Calculations on hexagonal Ru (ruthenium) in P63/mmc (under (10-11)[-12-10] shear, all other stress components relaxed) with r²SCAN (remark: not checked against measurements; approximate; only a few wavevectors were tested) yield a soft-phonon-limited theoretical strength (true stress) of 20.1 GPa and a critical engineering shear strain γc for the first lattice instability of 11.4 %.